Simulation summary

RPBE//rev-vdW-DF2 run on surface reaction Al(CH₃)₂F_ads → Al(CH₃)₂_ads + F_ads on single-crystal Mo(321) (remark: this method puts whole depositions too far uphill) finished: reaction energy relative to isolated adsorbed species, without coadsorbate interactions = -0.46 eV
rev-vdW-DF2//r²SCAN+rVV10 run on pristine Ru(0001), reaction HfCp(NMe2)3 → Hf(C5H5)(NMe2)2* + NMe2* (HfCp(NMe2)3 = (cyclopentadienyl)tris(dimethylamido)hafnium) at a full inhibitor layer of butylamine (bound by BuNH2 → C4H10N* + ½ H2; 2.5 per nm²), 1.57 nm² supercell (remark: not checked against measurements; the inhibitors move aside, over an unknown barrier) finished: ΔE_rxn (separated reactants → adsorbed products) = 0.36 eV
r²SCAN+rVV10 run on dried amorphous SiO₂ surface exposing strained Si sites (free OH density 1.4 nm⁻²), reaction [C6H5N]H* + HfCl4 → [C6H5N]HfCl3* + HCl at a full inhibitor layer of aniline (bound by aniline → C6H6N* + H*; 1.4 per nm²), less one molecule per cell,, 1.45 nm² supercell (remark: not checked against measurements; one patch of a glass that a learned potential made; the slab has a lower form) finished: ΔE_rxn (separated reactants → adsorbed products) = -0.05 eV, ΔE_rxn (separated reactants → separated products) = 0.38 eV